First-principles data

LiInO2 (I41/amd)
functional: PBE
electronic permittivity: 4.47
lowest optical vibration at Γ: 119 cm⁻¹
highest vibration at Γ, with the longitudinal shift: 624 cm⁻¹
total width of the hyperbolic ranges: 409 cm⁻¹

orthorhombic La2NCl3 (Ibam)
functional: r2SCAN
electronic permittivity: 4.08
lowest optical vibration at Γ: 29 cm⁻¹
highest vibration at Γ, with the longitudinal shift: 559 cm⁻¹
mean frequency of the polar vibrations: 32 cm⁻¹

Ba2SrSc2O6 (I4/mmm)
functional: r2SCAN
electronic permittivity: 3.95
lowest optical vibration at Γ: 69 cm⁻¹
highest vibration at Γ, with the longitudinal shift: 662 cm⁻¹
mean frequency of the polar vibrations: 163 cm⁻¹

monoclinic Na2ZnGeS4 (Pc)
functional: r2SCAN
electronic permittivity: 4.26
lowest optical vibration at Γ: 62 cm⁻¹
highest vibration at Γ, with the longitudinal shift: 426 cm⁻¹
mean frequency of the polar vibrations: 193 cm⁻¹

tetragonal silver yttrium sulfide (AgYS2) (I41md)
functional: r2SCAN
electronic permittivity: 6.84
lowest optical vibration: 7 cm⁻¹
highest vibration at Γ, with the longitudinal shift: 345 cm⁻¹
frequency of Ag with the other atoms held: 47 cm⁻¹

MgSc2O4 (Imma)
functional: r2SCAN
electronic permittivity: 3.79
lowest optical vibration at Γ: 167 cm⁻¹
highest vibration at Γ, with the longitudinal shift: 747 cm⁻¹

tetragonal Pb2OF2 (P-4m2)
functional: r2SCAN
electronic permittivity: 4.58
lowest optical vibration: -159 cm⁻¹
highest vibration at Γ, with the longitudinal shift: 392 cm⁻¹

orthorhombic lead selenide (Cmcm)
functional: r2SCAN
electronic permittivity: 14.26
lowest optical vibration at Γ: -23 cm⁻¹
highest vibration at Γ, with the longitudinal shift: 170 cm⁻¹
observed: PbSe (cubic, Fm-3m): electronic permittivity 24